Pt2AuCu9 (P4/mmm, #123), neutral copper on the gold site (Cu_Au), calculated in a cell of 48 atoms; v2-sregTM; density of states within about 0.4 eV of the Fermi energy: 0.334 states/eV per atom
ordered Ba0.5Ca0.5Au (P4/mmm, #123), strontium-on-calcium substitution (Sr_Ca), 1/8 substitution; HISS; density of states within about 0.4 eV of the Fermi energy: 0.564 states/eV per atom
Hf6MoAl (C2/m, #12), neutral aluminum on the hafnium site (Al_Hf) (12-fold site), calculated in a cell of 32 atoms; DFT (PBEsol); density of states within about 0.4 eV of the Fermi energy: 0.897 states/eV per atom
Hf4SnAsN2 (P-6m2, #187); DFT (PBEsol) (remark: doubtful); density of states within about 0.4 eV of the Fermi energy: 0.372 states/eV per atom
Hf2IrAl8 (P4/mmm, #123), neutral carbon at an interstitial site (C_i), calculated in a cell of 33 atoms; N12; density of states within about 0.4 eV of the Fermi energy: 0.372 states/eV per atom
CrIr2Zn (P4/mmm, #123), neutral zinc on the chromium site (Zn_Cr), calculated in a cell of 32 atoms; GAM; density of states within about 0.4 eV of the Fermi energy: 0.780 states/eV per atom
SrLaIr (P21/m, #11), gold-on-iridium substitution (Au_Ir), 1/8 substitution; r2SCAN meta-GGA; density of states within about 0.4 eV of the Fermi energy: 0.609 states/eV per atom
Ru6CoAg (P4/mmm, #123); LDA (VWN); density of states within about 0.4 eV of the Fermi energy: 1.317 states/eV per atom
BaCu2Ga5 (Immm, #71); optPBE-vdW; density of states within about 0.4 eV of the Fermi energy: 0.328 states/eV per atom
Hf2TaSe3Te3 (Cm, #8), neutral tellurium vacancy defect (Vac_Te) (next to 2 Hf and 1 Ta), calculated in a cell of 27 atoms; r2SCAN meta-GGA; density of states within about 0.4 eV of the Fermi energy: 0.446 states/eV per atom
Ba2SrMg (P4/mmm, #123), indium-on-magnesium substitution (In_Mg), 1/8 substitution; optPBE-vdW; density of states within about 0.4 eV of the Fermi energy: 1.283 states/eV per atom
Cu3SbS4 (Pmn21, #31), nitrogen-on-sulfur substitution (N_S) (site 2 of 3), 1/16 substitution; HSE06 hybrid DFT; density of states within about 0.4 eV of the Fermi energy: 0.247 states/eV per atom
Ti3WGeSi7 (P2, #3), neutral germanium on the silicon site (Ge_Si) (site 7 of 7), calculated in a cell of 36 atoms; DFT (PBEsol); density of states within about 0.4 eV of the Fermi energy: 0.311 states/eV per atom
AuSeO4 (I-4, #82); LAK (remark: doubtful: the average over energy may be far from the value at the Fermi level itself, and can even change the other way); density of states within about 0.4 eV of the Fermi energy: 0.464 states/eV per atom
Sc4Rh2PdZn (R-3m), neutral Zn vacancy, 32-atom cell; r2SCAN meta-GGA; density of states within about 0.4 eV of the Fermi energy: 0.559 states/eV per atom
Hf2ZrS4Te2 (P3m1, #156), neutral hafnium on the zirconium site (Hf_Zr), calculated in a cell of 36 atoms; optB88-vdW; density of states within about 0.4 eV of the Fermi energy: 0.225 states/eV per atom